| Compound | Symmetry | expt. | Theory | Result |
|---|---|---|---|---|
| Y₄CO | P2/m, no. 10 | - | r2SCAN+rVV10 | highest spin moment in any atom-centred sphere 0.09 Bohr magnetons |
| C₁₈H₁₂F₄MnN₂O₆ | P-1, no. 2 | - | r2SCAN+rVV10 | energy above hull (E_hull) 283 meV per atom; E_coh 5.20 eV per atom; ρ 1.93 g cm⁻³ |
| Pd₂ZrSc | P4/mmm, no. 123 | - | DFT (r2SCAN) | electric field gradient (EFG) V_zz at scandium nuclei 1.12 ×10²¹ V/m²; EFG asymmetry parameter η at the Sc site 0.00; Sc quadrupolar coupling constant C_Q (absolute value) 5.96 MHz; highest NQR transition frequency for Sc 1.28 MHz; electric field gradient (EFG) V_zz at zirconium nuclei -0.84 ×10²¹ V/m²; EFG asymmetry parameter η at the Zr site 0.00 |
| Ba₂GeTe₅ | Cm, no. 8 | - | r2SCAN+rVV10 | tellurium 5s band centre (filled states only, valence band top at zero) -10.97 eV; Te 5p electron count per atom (filled states) 4.6; tellurium 5p band centre (filled states only, valence band top at zero) -2.44 eV |
| ZrMnTlTe₃ | Cmcm, no. 63 | - | r2SCAN+rVV10 | saturation magnetisation μ_0M_s 0.27 T; P(E_F) -100 % |
| Ti6OS2 | C2/m | - | DFT (r2SCAN) | plasma frequency ω_p 2.25 eV; v_F,rms 2.41 ×10⁵ m/s; ρ_0 × λ 25.7 ×10⁻¹⁶ Ω m²; lowest free-carrier plasma energy 2.20 eV; ω_p,max 2.32 eV; ρ_0λ along the best axis 23.9 ×10⁻¹⁶ Ω m² |
| SnS₂ (tin(IV) sulfide) | Ibam, no. 72 | SnS2 (CdI2 type (C6), P-3m1): smallest direct gap 2.88 eV (direct transition, optical absorption); SnS2 (CdI2 type, berndtite, P-3m1): band gap 2.2 eV | hybrid DFT (HSE06) | calculated smallest direct gap 3.03 eV; calculated E_gap with SO coupling 3.02 eV; calculated smallest direct gap including spin–orbit coupling (SOC) 3.02 eV |
| Ir₅FeMg₂B₂ | P4/mbm, no. 127 | - | DFT (r2SCAN) | average atomic basin volume of magnesium from Bader analysis 5.0 Å3; average atomic basin volume of iron from Bader analysis 9.5 Å3; average atomic basin volume of iridium from Bader analysis 19.2 Å3; average atomic basin volume of boron from Bader analysis 6.3 Å3 |